GGA-PBE run on AgCuS (silver copper sulfide) (space group Cmcm), (010) slab, slab thickness = 3.4 Å finished: surface energy σ = 0.17 J/m²
PET-MAD-S 1.6 (machine-learned potential) run on Ge2Sb2Te5 (GST) (space group Cm), (010) slab, slab thickness = 6.0 Å finished: surface energy σ = 0.08 J/m²
GGA-PBE run on Sr4As2O (space group I4/mmm), (100) slab, slab thickness = 12.0 Å (remark: doubtful: it includes the strain energy of another functional's geometry) finished: surface energy σ = 0.74 J/m²
CHGNet 0.3.0 (machine-learned potential) run on MnBi (space group P63/mmc), (11-20) surface, 8.3 Å film finished: surface energy σ = 0.47 J/m²